Within PBEsol, Y2C3N6 in R-3c, #167 (ε_biax = +1.2% in the (0001) plane) is found to have a volume of 16.3 A^3/atom.
Within r2SCAN, TaTiNbMo3 in P21/m is found to have a volume of 16.5 A^3/atom.